With r2SCAN+D3(BJ)+SOC, we obtain for a sheet of MgI2 (P3m1) (2 layers) a conduction band minimum below the vacuum level of 2.52 eV. Calculations on the (001) surface of Ba2PbF6 (Immm) (6.4 Å film) with GGA-PBEsol yield a conduction band minimum below the vacuum level of 0.60 eV. Calculations on the (11-20) surface of CsLiSnCl6 (P312) (13.0 Å film) with HSE yield a conduction band minimum below the vacuum level of 4.35 eV. Calculations on the (100) surface of Cd1 K1 O2 Rb1 (I4mm, #107) (film 8.0 angstroms in thickness) with r²SCAN yield a conduction band minimum below the vacuum level of 1.28 eV. With HSE, we obtain for the (010) surface of F3 In1 V1 (C2/m, #12) (film 8.0 angstroms in thickness) a conduction band minimum below the vacuum level of 3.66 eV. Calculations on a (010)-oriented film of Ni1 Rb2 S2 (roughly 11 angstroms thick, using the ordered phase's crystallographic axes, outermost sulfur atoms replaced by oxygen) with HSE12 yield a conduction band minimum below the vacuum level of 1.88 eV. Calculations on a sheet of HfPt4S4Se6 (Cm) (2 layers) with HSE06+D3(BJ) (remark: doubtful) yield a conduction band minimum below the vacuum level of 4.66 eV. Calculations on the (100) surface of B1 Ge1 Na1 O4 (I-4, #82) (film 7.2 angstroms in thickness) with GGA-PBEsol yield a conduction band minimum below the vacuum level of 2.39 eV. With HSE, we obtain for a sheet of MgPSe3 a conduction band minimum below the vacuum level of 3.51 eV. With HSE, we obtain for the (001) surface of K1 O6 Sc1 Ti2 (C2/c, #15) (film 11.7 angstroms in thickness) a conduction band minimum below the vacuum level of 1.90 eV. Calculations on the (11-20) surface of HfTeH2 (R3m) (5.3 Å film) with LAK yield a conduction band minimum below the vacuum level of 3.97 eV. With r2SCAN+rVV10, we obtain for the (110) surface of Al2 Bi1 Sb1 (I-42d, #122) (film 17.7 angstroms in thickness) a conduction band minimum below the vacuum level of 4.02 eV. Calculations on the (100) surface of LiSr2RuO6 (I4/m) (5.4 Å film) with DFT-LDA yield a conduction band minimum below the vacuum level of 5.71 eV. Calculations on the (110) surface of Ag1 Cs2 F6 Rh1 (Fm-3m, #225) (film 6.2 angstroms in thickness) with HSE12 yield a conduction band minimum below the vacuum level of 2.92 eV. With r²SCAN, we obtain for the (010) surface of MgLu2TiO6 (P21/c) (8.3 Å film) a conduction band minimum below the vacuum level of 2.74 eV. Calculations on the (111) surface of H6 Mg2 Ru1 (Fm-3m, #225) (film 7.6 angstroms in thickness) with HSE12 yield a conduction band minimum below the vacuum level of 1.49 eV. Calculations on the (010) surface of Au2 I4 Rb1 Tl1 (I222, #23) (film 8.5 angstroms in thickness) with GGA-PBEsol yield a conduction band minimum below the vacuum level of 3.18 eV. Calculations on the (010) surface of Cd4 Hg1 S4 Te1 (Cm, #8) (film 8.4 angstroms in thickness) with r²SCAN yield a conduction band minimum below the vacuum level of 4.15 eV. With r²SCAN, we obtain for the (001) surface of B1 Ca2 F1 N2 (Pnma, #62) (film 9.9 angstroms in thickness) a conduction band minimum below the vacuum level of 1.56 eV. Calculations on the (010) surface of La1 Te4 Tl5 (C2/m, #12) (film 6.9 angstroms in thickness) with r²SCAN yield a conduction band minimum below the vacuum level of 3.46 eV. Calculations on the (010) surface of Cd1 Pb2 Se2 Te1 (Immm, #71) (film 12.1 angstroms in thickness) with HSE (remark: doubtful: this k-mesh is coarse for a metal) yield a conduction band minimum below the vacuum level of 3.81 eV. With GGA-PBEsol, we obtain for the (11-20) surface of Cd3HgS2Se2 (R3m) (8.4 Å film) a conduction band minimum below the vacuum level of 4.50 eV. With r²SCAN, we obtain for the (010) surface of S1 Se2 Zn3 (Cc, #9) (film 11.8 angstroms in thickness) a conduction band minimum below the vacuum level of 3.61 eV. With r²SCAN, we obtain for a (0001) film of Mg3Bi2 (about 14 Å thick, with As for the outermost Bi) a conduction band minimum below the vacuum level of 4.82 eV. Calculations on the (100) surface of Li2TlAsS4 (I-42m) (9.9 Å film) with HSE12+SOC yield a conduction band minimum below the vacuum level of 3.67 eV. With r²SCAN, we obtain for the (110) surface of Ca2Ti3O8 (C2/m) (15.7 Å film) a conduction band minimum below the vacuum level of 3.12 eV. With HSE, we obtain for the (11-20) surface of I1 P1 Sr1 Zr1 (R3m, #160) (film 8.1 angstroms in thickness) (remark: doubtful) a conduction band minimum below the vacuum level of 2.06 eV. With GGA-PBEsol, we obtain for the (001) surface of I2 In1 (Pnna, #52) (film 5.5 angstroms in thickness) a conduction band minimum below the vacuum level of 3.91 eV. Calculations on the (11-20) surface of La2 Mg1 O6 V1 (R-3, #148) (film 11.1 angstroms in thickness) with HSE yield a conduction band minimum below the vacuum level of 2.94 eV. With HISS, we obtain for the (11-20) surface of Ge4 Se4 Sn1 Te1 (R3m, #160) (film 8.0 angstroms in thickness) a conduction band minimum below the vacuum level of 3.96 eV. Calculations on the (110) surface of half-Heusler ScNiSb (F-43m) (8.5 Å film) with HSE yield a conduction band minimum below the vacuum level of 3.44 eV. Calculations on a (001) film of Pb2O3 (about 9 Å thick) with HISS yield a conduction band minimum below the vacuum level of 4.11 eV.